PET-OMat-S (machine-learned potential) run on CuSn₅Sb₄ (I4/mmm, No. 139) finished: shear modulus (Hill average) = 16.35 GPa, Young's modulus (Hill average) = 44.42 GPa, elastic constant C11 = 68.52 GPa, elastic constant C12 = 40.76 GPa, elastic constant C13 = 35.98 GPa, elastic constant C33 = 116.9 GPa
PBEsol run on Lu5CSe4 (I4), on the lattice of La5CSe4 finished: calculated band gap = 0.00 eV